When Sc3MgCo2 (space group P4/mmm) is calculated with r²SCAN, the mass density is 4.17 g/cm3, the energy above the convex hull of competing phases is -5 meV per atom, the atomization energy per atom is 4.13 eV atom⁻¹ and the N(EF) is 0.34 per eV per atom.

When Na5InCl8 (space group Cmmm) is calculated with r²SCAN, the mass density is 2.42 g/cm3, the energy above the convex hull of competing phases is 1 meV per atom and the atomization energy per atom is 3.20 eV atom⁻¹.